Computed values

formula  case  functional  remark  result
the reaction Ir(EtCp)(chd)* → Ir(cyclo[CH2CHCHCHCHCH])(EtCp)* + H* on Ir(111) precovered with 1.2 (EtCp) per nm²  1.61 nm² cell, chd: 1,3-cyclohexadiene  harmonic transition-state theory on rev-vdW-DF2  this method missed its lab check on clean surfaces' barriers; may be too fast, as any rise to the separated fragments isn't counted  log10 of the forward rate constant in s⁻¹ at 200 °C 6.8; log10 of the forward rate constant in s⁻¹ at 300 °C 8.0; log10 of the forward rate constant in s⁻¹ at 400 °C 8.9
surface reaction HCOOH_ads → HCOO_ads + H_ads on Mo(110) with 1.7 × 10¹⁴ cm⁻² of preadsorbed (CH₃)₃CN  1.75 nm² cell  harmonic transition-state theory on rev-vdW-DF2  this method missed its lab check on clean surfaces' barriers; further bonds break past the saddle  log10 of the forward rate constant in s⁻¹ at 200 °C 10.2; log10 of the forward rate constant in s⁻¹ at 300 °C 10.7; log10 of the forward rate constant in s⁻¹ at 400 °C 11.1; log10 of the reverse rate coefficient in s⁻¹ per surface site at 300 °C, for unit coverages of the reacting species -1.4
the reaction Ru(C2H5)Cp(CO)2* + O* → Ru(C2H5)(CO)2* + cyclo[CH(O)CHCHCHCH]* on Ru(0001) precovered with 5.0 O per nm²  1.59 nm² cell  harmonic transition-state theory on rev-vdW-DF2  this method missed its lab check on clean surfaces' barriers; the barrier may be too high, as the path starts above the reactants' lowest state; only an estimate, as no saddle converged; may be too fast, as any rise to the separated fragments isn't counted  log₁₀(k1/s⁻¹), forward step, per site with θ = 1 for each adsorbed reactant, T = 200 °C -7.0; log₁₀(k1/s⁻¹), forward step, per site with θ = 1 for each adsorbed reactant, T = 300 °C -3.3; log₁₀(k1/s⁻¹), forward step, per site with θ = 1 for each adsorbed reactant, T = 400 °C -0.7
the reaction N2O* → NO* + N* on Rh(111) precovered with 2.5 Me-amd per nm²  1.57 nm² cell, Me-amd: N,N'-dimethylacetamidinate  harmonic transition-state theory on optB88-vdW//rev-vdW-DF2  the same calculation in rev-vdW-DF2 missed its lab check on clean surfaces' barriers  log10 of the forward rate constant in s⁻¹ at 200 °C 9.5; log10 of the forward rate constant in s⁻¹ at 300 °C 10.0; log10 of the forward rate constant in s⁻¹ at 400 °C 10.4; log10 of the reverse rate coefficient in s⁻¹ per surface site at 300 °C, for unit coverages of the reacting species -4.6; log10 of the reactive sticking coefficient at 300 °C, neglecting site blocking by the layer 0.0
elementary step CH₃C* → CH₃* + C* on the Al/Cu-terminated (101) surface of θ-CuAl₂  -  harmonic transition-state theory on RPBE//rev-vdW-DF2  -  log10 of the forward rate constant in s⁻¹ at 200 °C -4.6; log10 of the forward rate constant in s⁻¹ at 300 °C -1.5; log10 of the forward rate constant in s⁻¹ at 400 °C 0.7
C₂H₆* dissociation to 2 CH₃* on the Al termination of NiAl(100)  -  harmonic transition-state theory on RPBE//rev-vdW-DF2  -  log10 of the forward rate constant in s⁻¹ at 200 °C -9.3; log10 of the forward rate constant in s⁻¹ at 300 °C -5.4; log10 of the forward rate constant in s⁻¹ at 400 °C -2.7; log10 of the reverse rate coefficient in s⁻¹ per surface site at 300 °C, for unit coverages of the reacting species -12.7; reactive sticking coefficient at 300 °C (log10) -19.8